Calculated properties

Crystal, Symmetry, Case, Theory, Remark, Strain perpendicular to the (100) plane [%]
silver copper sulfide (AgCuS), Cmcm, "(100) biaxial strain, ε = +0.75%", PBEsol, doubtful, -0.769
chalcopyrite zinc silicon arsenide, -, "(100) biaxial strain, ε = -1%", PBEsol, doubtful, 0.962
GST (Ge₂Sb₂Te₅), Cm, "(100) biaxial strain, ε = +3.6%", r2SCAN, -, -2.704
GeSiN₂O, P2₁, "(100) biaxial strain, ε = +1%", PBE, -, -0.569
NiTi₄P, P4/mcc, "(100) biaxial strain, ε = -1.5%", PBEsol, doubtful, 1.734
CsNbWO6, Imma, +1.5% biaxial strain in the (100) plane, PBEsol, -, -0.645
SnCu₂Ag, Amm2, "(100) biaxial strain, ε = +0.75%", PBEsol, doubtful, -0.923
AlScN₂, Pna2₁, "(100) biaxial strain, ε = -2.25%", PBEsol, -, 2.736